Calculated properties

## Bi4As2Se3 (P-3m1)
HSE06+D3 results
enthalpy of formation: -0.20 eV per atom

## AuCd-type IrMo
revTPSS results
enthalpy of formation: -0.33 eV per atom

## CuInSiSe4 (I-4)
r2SCAN+rVV10 results
enthalpy of formation: -0.52 eV per atom

## Ho5In2Te2 (Cmce)
r2SCAN meta-GGA results
enthalpy of formation: -0.99 eV per atom

## Ag2MgSiS4 (Pc)
r2SCAN+rVV10 results
enthalpy of formation: -0.78 eV per atom

## LaB2C2 (P4/mbm), spin-unpolarized
r2SCAN meta-GGA results
enthalpy of formation: -0.53 eV per atom

## NiP4O11 (P-1)
r2SCAN+U results
enthalpy of formation: -2.22 eV per atom

## W2DyCsO8 (C2/c)
r2SCAN+rVV10 results
enthalpy of formation: -2.82 eV per atom

## ZnBaOSe (Cmcm)
r2SCAN meta-GGA results
enthalpy of formation: -1.99 eV per atom

## Os2TaTi (Fm-3m)
r2SCAN meta-GGA results
enthalpy of formation: -0.57 eV per atom

## NaSbTe2 (R-3m)
r2SCAN+rVV10 results
enthalpy of formation: -0.54 eV per atom

## In6Ba4O13 (Iba2)
r2SCANh results
enthalpy of formation: -2.20 eV per atom

## InScTe3 (R3m)
vdW-DF-cx results
enthalpy of formation: -0.69 eV per atom

## rock-salt ScSe
r2SCAN+rVV10 results
enthalpy of formation: -1.83 eV per atom

## Ruddlesden–Popper Mn2Ca3O7 (Cmc2_1)
r2SCAN+U results
enthalpy of formation: -2.68 eV per atom

## La31Ca (Pm-3m)
r2SCAN meta-GGA results
enthalpy of formation: 0.00 eV per atom

## Pd7La3Ge4 (Immm)
r2SCAN meta-GGA results
enthalpy of formation: -0.82 eV per atom

## PdCuO2 (Pmmm)
r2SCAN meta-GGA results
enthalpy of formation: -0.66 eV per atom

## Sc4Hf3O12 (P-1)
r2SCAN meta-GGA results
enthalpy of formation: -3.82 eV per atom

## CuCaBa4Si8B4O28 (Fmm2)
PBE0 results
enthalpy of formation: -2.89 eV per atom

## Ca3MgZr4(AsO4)8 (I-42m)
B3LYP results
enthalpy of formation: -2.29 eV per atom

## HfSc4N5 (C2/m)
r2SCAN meta-GGA results
enthalpy of formation: -2.19 eV per atom

## MoCrC (P21/c)
r2SCAN meta-GGA results
enthalpy of formation: -0.04 eV per atom

## Al2Sr3O6 (R32)
r2SCAN meta-GGA results
enthalpy of formation: -3.18 eV per atom
experiment: Al2Sr3O6 (Pa-3): formation enthalpy -3544.7 kJ/mol, or -3.3398 eV/atom (298 K)

## Cd2GeS4 (I-42m)
r2SCAN meta-GGA results
enthalpy of formation: -0.64 eV per atom

## Sn3CuSr2 (Cm)
r2SCAN meta-GGA results
enthalpy of formation: -0.48 eV per atom

## Ti3Ge (I-4)
r2SCAN meta-GGA results
enthalpy of formation: -0.49 eV per atom

## ordered Ni3Sn0.5Si0.5 (P4/mmm)
r2SCAN meta-GGA results
enthalpy of formation: -0.27 eV per atom

## ordered Ga0.75Al0.25N (Pmn2_1)
r2SCAN meta-GGA results
enthalpy of formation: -0.90 eV per atom

## ordered PbHf0.125Ti1.875O6 (Cm)
B3LYP results
enthalpy of formation: -2.50 eV per atom

## 3R-ScAgO2
r2SCAN meta-GGA results
enthalpy of formation: -2.50 eV per atom

## MgNaP (P4/nmm)
r2SCAN+rVV10 results
enthalpy of formation: -0.76 eV per atom